HSE06 ΔSCF on r²SCAN+rVV10 geometries gives a surface Ga atom (bonded to 3 N, and to Cl of the adsorbate; level with the adsorbate-free surface's top heavy atom; one of 2 alike) beside intact adsorbed ZrCl4 on pristine GaN (101̄0) facet (adsorbate coverage of 1.01 per nm²) (remark: its lab check passed, but had no case like this) a core-level Ga 2p3/2 binding-energy shift (relative to the substrate's own line) of 0.42 eV.